{"formula": "TiSi2", "sg": "#63", "case": "C trapped at a vacancy of Ti", "xc": "PBEsol on rescaled r2SCAN geometries", "remark": "not checked against measurements", "log10 of the vacancy-to-host-atom ratio at which half of the carbon is trapped at 100 °C": -8.2, "log10 of the vacancy-to-host-atom ratio at which half of the carbon is trapped at 400 °C": -4.7, "log10 of the vacancy-to-host-atom ratio at which half of the carbon is trapped at 800 °C": -3.0}
{"formula": "TaB2", "sg": "#191", "case": "C trapped at a vacancy of B", "xc": "PBEsol on rescaled r2SCAN geometries", "remark": "not checked against measurements; the real crystal is probably full of vacancies, unlike this ideal one", "log10 of the vacancy-to-host-atom ratio at which half of the carbon is trapped at 100 °C": -35.0, "log10 of the vacancy-to-host-atom ratio at which half of the carbon is trapped at 400 °C": -19.5, "log10 of the vacancy-to-host-atom ratio at which half of the carbon is trapped at 800 °C": -12.4}